Simulation summary

At the r2SCAN level, a La3AsS3(100) slab (P2_13) (remark: on (100), O next to La, H to As) shows a dissociative chemisorption energy of H2O with fragments on neighbouring sites at the r²SCAN level of -2.24 eV. According to r2SCAN+rVV10, platinum bismuth telluride (Pt3Bi4Te2) (P31m) has an E_form of -0.31 eV atom⁻¹. According to r2SCAN, the (10-10) face of Y-Mn-Bi compound Y6MnBi2 (P-62m) has a surface formation energy of 0.88 J/m². At the r2SCAN level, the (0001) face of paraguanajuatite (Bi2Se3) shows a surface formation energy of 0.04 J/m².